First-principles data

third stable intermediate on the aqueous OH⁻ pathway for Si-N bond breaking in SiF3-N(CH3)2 as a cluster model of SiCN, 3 further explicit waters, etchant at 1 mol/L, associative path; at this point: adduct; B3LYP-D4/C-PCM; internuclear distance of the scissile Si–N bond to the leaving group 2.056 angstrom; Si–O distance to the incoming group 1.590 angstrom; angle of the new bond relative to the bond to the leaving group 92 deg